Compound & Space group & Functional & Result \\
\hline
LaPS & Pnma & DFT-r2SCAN & mean atoms-in-molecules (AIM) charge on La 1.83 e; mean atoms-in-molecules (AIM) charge on P -0.55 e; mean atoms-in-molecules (AIM) charge on S -1.28 e \\
Hf-Rh-Pt compound HfRhPt4 & C2/m & DFT-r2SCAN & C_abs/V of a small sphere in water (400–700 nm) 14 μm²/μm³; C_abs/V of a small sphere in water (700–1350 nm) 3.6 μm²/μm³ \\
Ra2Mg(BO3)2 & R-3m & r²SCAN shifted to the HSE06 gap & refractive index n (λ → ∞) 1.80; ε∞ 3.23; real part of the complex refractive index at 589 nm 1.82; birefringence Δn at long wavelengths 0.067; 589 nm birefringence 0.070; constringence 62 \\
Ti-Ag compound Ti3Ag & Pm-3n & DFT-r2SCAN & mean Bader basin volume V_Bader of Ti 13.9 Å3; mean Bader basin volume V_Bader of Ag 25.5 Å3 \\
AgSbSe2F6 & C2/c & r²SCAN shifted to the HSE06 gap & direct-transition absorption onset at α = 1 × 10⁴ cm⁻¹ 2.88 eV; calculated offset of the absorption onset above the band gap 0.10 eV; direct-transition absorption onset at α = 10 × 10⁴ cm⁻¹ 3.88 eV; direct optical absorption coefficient α at λ = 589 nm 0.00 per μm; ideal solar conversion efficiency of a 0.5 micron thick PV cell without phonon-assisted absorption 5.1 % \\
Nb-Mn-Pt compound NbMnPt2 & P4/mmm & DFT-r2SCAN & Nb 4d projected DOS at the Fermi level (states/eV per Nb atom) 0.44; Mn 3d projected DOS at the Fermi level (states/eV per Mn atom) 0.23; Pt 5d projected DOS at the Fermi level (states/eV per Pt atom) 0.14 \\
La2PdN2 (lanthanum palladium nitride) & I4/mmm & DFT-r2SCAN & energy above the hull (EAH) 0.0 meV atom⁻¹; cohesive energy per atom 5.66 eV per atom; theoretical density 7.65 g/cm3 \\
AgCuGa2Te2Se2 & C2 & r²SCAN+rVV10 & electron density-of-states effective mass 0.084 m_e; Nc at 300 K 6.1e+17 per cm³; gap to the next-higher conduction band 1.44 eV; effective hole mass 0.67 m_e; density-of-states mass md* for holes 1.0 m_e; valence-band effective DOS at 300 K 2.7e+19 per cm³ \\